First-principles data

We ran MACE-MPA-0 (machine-learned potential) on BaSnHf2O6 in Pmm2 (+1.6% biaxial strain in the (001) plane) and found that its cell volume per atom is 15.1 Å³/atom.
We ran PBE+D3(BJ) on orthorhombic PbSi$_{3}$C$_{4}$ in Pmm2 and found that its cell volume per atom is 12.1 Å³/atom.
We ran MACE-MPA-0 (machine-learned potential) on trigonal In$_{2}$CS in P3m1 (-1% (0001) biaxial strain) and found that its cell volume per atom is 20.7 Å³/atom.
We ran optB88-vdW on trigonal PtSiCSn in P3m1 (+1.5% (0001) biaxial strain) and found that its cell volume per atom is 17.2 Å³/atom.